1. α-aluminum(III) oxide, Ga(Al), charge -1, spin 1/2, about C3 symmetry, nucleus: Al with 6 O at 1.85 to 1.99 Å, 4.92 Å from the atom with the most spin, mean of 3 alike: PBEsol on HSE06 geometries (remark: this charge is never the stable one; the isotropic part lacks core polarization) ²⁷Al isotropic hyperfine coupling constant 10.2 MHz, axial hyperfine coupling constant b of ²⁷Al with A∥ = a + 2b 0.17 MHz
2. w-aluminium nitride, Al(N), charge -1, spin 1/2, about Cs symmetry, nucleus: Al with 3 N at 1.91 to 1.92 Å and 1 Al at 2.27 Å, 2.27 Å from the atom with the most spin: DFT-HSE06 (remark: the isotropic part lacks core polarization) ²⁷Al isotropic hyperfine coupling constant -24.2 MHz, axial hyperfine coupling constant b of ²⁷Al with A∥ = a + 2b -1.10 MHz